DFT results

tetragonal Cs4RuO4 in I4/m, no. 87, (100) facet, 12.8 Å thin film by HSE (remark: not the ground state) => average nearest-neighbor distance 2.291 angstrom, vertical distance between the film's topmost and bottommost nuclei 12.34 angstrom, smallest interatomic separation 1.852 angstrom
Sr2YTaO6 in P21/c, (010) surface, 8.8 Å film by HSE => average nearest-neighbor distance 2.071 angstrom, vertical distance between the film's topmost and bottommost nuclei 7.822 angstrom, smallest interatomic separation 1.859 angstrom
tetragonal LaAuN in P4/nmm, no. 129, (100) facet, 5.5 Å thin film by r²SCAN => average nearest-neighbor distance 2.257 angstrom, vertical distance between the film's topmost and bottommost nuclei 3.457 angstrom, smallest interatomic separation 2.098 angstrom
tetragonal LiBi in P4/mmm, no. 123, (110) facet, 7.1 Å thin film by GGA-PBEsol => average nearest-neighbor distance 3.140 angstrom, vertical distance between the film's topmost and bottommost nuclei 4.729 angstrom, smallest interatomic separation 3.136 angstrom
CoCuSn2 in P-6m2, (11-20) surface, 8.0 Å film by GGA-PBEsol => average nearest-neighbor distance 2.515 angstrom, vertical distance between the film's topmost and bottommost nuclei 6.307 angstrom, smallest interatomic separation 2.351 angstrom
PdAu, (100)-oriented film, approximately 9 Å in thickness, {0001}-oriented in the parent hexagonal frame, silver in place of the outermost gold by GGA-PBEsol => average nearest-neighbor distance 2.771 angstrom, vertical distance between the top and bottom atoms 7.032 angstrom, distance from a substituent to the closest unsubstituted atom of the slab 2.780 angstrom
orthorhombic ordered CdS0.5Te0.5 in Pmn21, no. 31, (100) facet, 8.7 Å thin film by HSE => average nearest-neighbor distance 2.571 angstrom, vertical distance between the film's topmost and bottommost nuclei 7.407 angstrom, smallest interatomic separation 2.476 angstrom
monoclinic Hg3S2Te in Cc, no. 9, (010) facet, 13.0 Å thin film by r²SCAN => average nearest-neighbor distance 2.566 angstrom, vertical distance between the film's topmost and bottommost nuclei 11.49 angstrom, smallest interatomic separation 2.495 angstrom
tetragonal Fe5Co4 in I4/mmm, no. 139, (110) facet, 11.9 Å thin film by r²SCAN => average nearest-neighbor distance 2.424 angstrom, vertical distance between the film's topmost and bottommost nuclei 10.01 angstrom, smallest interatomic separation 2.385 angstrom
tetragonal BeCu2I4 in I-42m, no. 121, (101) facet, 15.8 Å thin film by HSE => average nearest-neighbor distance 2.464 angstrom, vertical distance between the film's topmost and bottommost nuclei 14.70 angstrom, smallest interatomic separation 2.370 angstrom
tetragonal HfPd4Au4 in I4/mmm, no. 139, (100) facet, 8.6 Å thin film by r²SCAN => average nearest-neighbor distance 2.774 angstrom, vertical distance between the film's topmost and bottommost nuclei 7.110 angstrom, smallest interatomic separation 2.742 angstrom
trigonal KGeO6I in P312, no. 149, (11-20) facet, 5.0 Å thin film by HSE => average nearest-neighbor distance 1.854 angstrom, vertical distance between the film's topmost and bottommost nuclei 4.437 angstrom, smallest interatomic separation 1.646 angstrom
RhPd4Ni4, (100)-oriented film, thickness ≈ 8 Å, indices referred to the ordered cell, Co substituted for the outermost Ni by GGA-PBEsol => average nearest-neighbor distance 2.484 angstrom, vertical distance between the top and bottom atoms 6.727 angstrom, distance from a substituent to the closest unsubstituted atom of the slab 2.410 angstrom
tetragonal YScInN3 in P4/nmm, no. 129, (100) facet, 9.9 Å thin film by r²SCAN => average nearest-neighbor distance 2.218 angstrom, vertical distance between the film's topmost and bottommost nuclei 8.382 angstrom, smallest interatomic separation 2.124 angstrom
tetragonal Ir3PtAl4 in P4/mmm, no. 123, (110) facet, 6.2 Å thin film by r²SCAN => average nearest-neighbor distance 2.580 angstrom, vertical distance between the film's topmost and bottommost nuclei 4.337 angstrom, smallest interatomic separation 2.541 angstrom
Pd4AuCu, (110)-oriented film, ~12 Å thick, outermost Au replaced by Li by GGA-PBEsol => average nearest-neighbor distance 2.616 angstrom, vertical distance between the top and bottom atoms 9.944 angstrom, distance from a substituent to the closest unsubstituted atom of the slab 2.646 angstrom
BaNbRhAs2 in I-4m2, (100) surface, 12.2 Å film by r²SCAN => average nearest-neighbor distance 2.683 angstrom, vertical distance between the film's topmost and bottommost nuclei 10.55 angstrom, smallest interatomic separation 2.442 angstrom
cubic MgNi2Al in Fm-3m, no. 225, (110) facet, 8.3 Å thin film by r²SCAN => average nearest-neighbor distance 2.478 angstrom, vertical distance between the film's topmost and bottommost nuclei 6.833 angstrom, smallest interatomic separation 2.428 angstrom
hexagonal Nb2V3Al in P63/mmc, no. 194, (10-10) facet, 4.2 Å thin film by r²SCAN => average nearest-neighbor distance 2.387 angstrom, vertical distance between the film's topmost and bottommost nuclei 2.727 angstrom, smallest interatomic separation 2.213 angstrom
NaTl2CrCl6 in P-3m1, (10-10) surface, 17.9 Å film by HSE => average nearest-neighbor distance 2.558 angstrom, vertical distance between the film's topmost and bottommost nuclei 16.13 angstrom, smallest interatomic separation 2.333 angstrom
tetragonal Sr4BiTe2Br in I4/mmm, no. 139, (100) facet, 6.6 Å thin film by HSE => average nearest-neighbor distance 3.282 angstrom, vertical distance between the film's topmost and bottommost nuclei 4.008 angstrom, smallest interatomic separation 3.275 angstrom
Hf2Ni4ZnGa, (10-10) film, about 10 Å thick, with Pt for the outermost Ni by GGA-PBEsol => average nearest-neighbor distance 2.466 angstrom, vertical distance between the top and bottom atoms 9.606 angstrom, distance from a substituent to the closest unsubstituted atom of the slab 2.462 angstrom
hexagonal Y3Pd2Ga3Ge in P-62m, no. 189, (10-10) facet, 19.1 Å thin film by r²SCAN => average nearest-neighbor distance 2.766 angstrom, vertical distance between the film's topmost and bottommost nuclei 17.67 angstrom, smallest interatomic separation 2.626 angstrom
L10 NbIr, (101) facet, 9.1 Å thin film by r²SCAN => average nearest-neighbor distance 2.696 angstrom